OH-terminated α-cristobalite SiO₂(101) with 4.9 OH nm⁻² as single silanols, reaction O-SiHMe(OEt)* + H2O → O-SiHMe(OH)* + EtOH (co-reactant's ligand exchange; following O-H* + SiHMe(OEt)2 → O-SiHMe(OEt)* + EtOH; the grafted Si is bonded to one O of the surface), 1.63 nm² surface cell | r²SCAN+rVV10 | lower limit of the transition-state imaginary vibrational frequency 379 cm⁻¹